Calculations on gaseous SiMe(OH)2 (name: dihydroxo(methyl)silicon) with CCSD(T)//ωB97X-D3(BJ) (remark: not checked against measurements) yield a vertical ionisation energy (VIE) of 7.68 eV, an ionization energy (adiabatic) of 6.33 eV, a vertical EA of 0.54 eV, an electron affinity E(optimized neutral) − E(optimized anion) of 1.11 eV and a vertical photodetachment energy of the anion of 1.70 eV.
Calculations on butanethiol adsorbed on hydroxylated m-ZrO2(-111) with 4.5 bridging OH/nm² (simulation cell cross-section 1.33 nm²) with r²SCAN+rVV10 (remark: includes a rearrangement of the surface) yield a Δμz of the cell on adsorption, with z along the outward normal and positive meaning positive end outward of 0.12 e Å, a zero-point vibrational energy correction to E_ads of 0.02 eV and an adsorption entropy from harmonic vibrational frequencies at 250 °C and 1 bar of -185 J/(mol K).
Calculations on Pt-for-Pd substitution in amorphous Pd78Cu6Si16 (average over sites) with DFT (r2SCAN) (remark: not checked against measurements; a learned potential made the glass; some hops end in hardly any well; sites were chosen for an easy hop of the host's atom) yield a ΔE‡ for the hop into a neighboring Pd vacancy of 0.45 eV.
With PBE0-D3(BJ), we obtain for gaseous HfCp2(NH2)2 a min. d(Hf-C) (central atom–ligand) of 2.510 Å, a d_max(Hf-C), center to ligand of 2.536 Å, a Hf-N internuclear separation (center-ligand) of 2.066 Å, an IAO net atomic charge on the central hafnium atom of 1.32 e and a Bader charge of the central Hf atom of 2.33 e.
Calculations on the gas-phase dissociation AcOnBu⁻ (in loosely held pieces) → CH3CH2CH2CHOC(O)CH3⁻ + H (parent molecule: butyl acetate) with ωB97M-V//ωB97X-D3(BJ) (remark: not checked against measurements; the ion is at best metastable) yield a D(0 K) of 3.33 eV.
Calculations on off-center O on Os's site in OsSi in Pm-3m with DFT (r2SCAN) yield a defect relaxation volume (216-site supercell) of -0.5 Å^3, a separation between the defect atom and its nearest Si neighbour of 1.77 Å, an off-centre displacement of the O defect atom from its site of 1.14 Å and a Bader charge on the O point-defect atom of -1.58 e.
With ωB97M-V/SMD//B3LYP-D4, we obtain for Si nitride Si-N scission by NH3 (Si(NH2)3-NHSiH3 cluster, aqueous phase) (microsolvated by 3 extra waters, 1 mol/L etchant, associative route) (remark: this method missed its lab check; ωB97M-V's Si-N barriers are far below those from measured etch rates) an electronic part (gas phase) of the Gibbs activation barrier at 25 °C of 126.8 kJ mol⁻¹, a solvation contribution to the Gibbs free energy of activation (implicit solvent, 25 °C) of -91.4 kJ mol⁻¹, a vibrational zero-point term in the activation Gibbs energy at T = 25 °C of 12.0 kJ mol⁻¹, a thermal enthalpy term ΔH‡_therm of the Gibbs energy of activation at 25 °C of -8.6 kJ mol⁻¹ and an activation entropy term −TΔS‡ at 25 °C of 71.0 kJ mol⁻¹.
Calculations on an O atom (in NO; bonded to N) of reacted FNO (split into F (on Cu) and NO (on Cu)) on bare Cu(111) surface (surface coverage 1.14 nm⁻²) with r²SCAN+rVV10 (remark: other products may be lower) yield a bonded O–N distance of 1.20 Å and a perpendicular height above the outermost heavy atom of the adsorbate-free substrate of 2.5 Å.
Calculations on an out-of-plane pair of neighboring N_S substitutions in unsupported monolayer 2H-MoS2 with r²SCAN+rVV10 (remark: not checked against measurements) yield a binding energy Eb (neutral pair from neutral constituents, positive means attraction) of 0.34 eV.
With rev-vdW-DF2, we obtain for the Co_n cluster (n = 2) adsorbed on a 1T-phase SnS2 monolayer (putative ground state, reactive adsorption included) (remark: the same calculation in r2SCAN+rVV10 missed its lab check; it reacts with the surface, and a lower structure may well be missing) a binding energy per atom relative to isolated adatoms (positive = bound) of 0.30 eV, an excess energy per atom relative to the bulk metal of 0.36 eV and a cohesive energy per atom of the adsorbed cluster, including its bonding to the surface, vs. free atoms (positive = bound) of 4.81 eV.
Calculations on TeEt2 adsorbed on α-cristobalite SiO2(101) with 4.9 single silanols per nm² (coverage 0.61 per nm², intact) with r²SCAN+rVV10 yield a minimum non-bonding separation of adsorbate Te from surface H of 2.48 Å.
With LAK on r²SCAN geometries, we obtain for an O atom (bonded to 2 In and 2 Zn; 3.78 Å from the defect) at interstitial H (charge -1; as H on metal; nearest metals Ga at 1.6 Å, Zn at 1.8 Å, Zn at 2.9 Å, Zn at 3.2 Å and Zn at 3.3 Å) in a-InGaZnO4 (remark: such values missed their lab check; a learned potential made the glass; the structure isn't a minimum in HSE06; usually not the lowest form at this charge; the sign means little, as η is near 1) an electric quadrupole coupling constant C_Q of the O-17 nucleus of -1.75 MHz.
With transition-state theory on r²SCAN+rVV10, we obtain for the reaction N-H* + Ru(EtCp)2 → N-Ru(EtCp)* + EtCpH (Ru(EtCp)2 = bis(ethylcyclopentadienyl)ruthenium) at a full inhibitor layer of CF3COOH (bound by CF3COOH + NH2* → C2O2F3* + NH3; 3.4 per nm²) on amorphous Si3N4 with 4.3 NH2 and 4.3 NH per nm² (1.16 nm² cell, gas at 10 Pa) (remark: not checked against measurements; its edge-sharing tetrahedra may be unusually reactive; one patch of a glass that a learned potential made; the slab has a lower form; with estimated vibrations) an Arrhenius Ea of the reaction from the adsorbed state at 250 °C of 3.90 eV, a log10 of the prefactor of the reaction from the adsorbed state in s⁻¹ at 250 °C of 12.9, a decadic logarithm of the rate coefficient in s⁻¹ for reaction out of the adsorbed state at 250 °C of -24.6, a log10 of the reverse rate constant in s⁻¹ at 250 °C of 3.5 and a lg of the reactive collision probability at the surface at 250 °C of -36.4.
Calculations on a (001) SrTiO3/BaTiO3 perovskite SL (1 and 3 cation planes in turn, stress-free, space group Cm, pseudocubic axes a ≤ b, single domain at 0 K and fixed strain) with DFT-LDA (remark: the same calculation in r2SCAN+rVV10 missed its lab check; functionals disagree over twofold along one direction; the cell is polar, so this may be a frozen ferroelectric's response; omits the quantum motion that keeps real SrTiO3 non-polar) yield an orientationally averaged static dielectric constant of 138, a static εr normal to the layers of 139, a static dielectric constant ε0 in the a direction of 138, a static permittivity εb of 138 and a static k value in the c direction of 139.
With ωB97M-V//ωB97X-D3(BJ), we obtain for the gas-phase dissociation MoCp2(OMe)⁻ → MoCp(OMe)⁻ + Cp (remark: not checked against measurements) a D(0 K) of 3.60 eV.
Calculations on SiH2CH3 adsorbed on Ru(0001) with RPBE//rev-vdW-DF2 (remark: the same calculation in rev-vdW-DF2 missed its lab check; a bond is so stretched that an adsorbate may be little more than its pieces) yield a formation energy referenced to gas-phase CH4, SiH4 and H2 of -1.71 eV.